Calculated properties

orthorhombic barium monosilicide in Cmcm, no. 63 / r2SCAN+rVV10 / calculated density: 4.42 g cm⁻³ / formation energy ΔE_cp relative to the most competing phases: -27 meV/atom / energy of cohesion: 4.08 eV atom⁻¹ / density of states at the Fermi level: 0.25 per eV per atom; vs measured: density = 4.433 g/cm³ (X-ray)
hexagonal Zr3Mn3BAs2 in P-62m, no. 189 / DFT-r2SCAN / calculated density: 7.05 g cm⁻³ / formation energy ΔE_cp relative to the most competing phases: 47 meV/atom / energy of cohesion: 5.06 eV atom⁻¹ / density of states at the Fermi level: 0.30 per eV per atom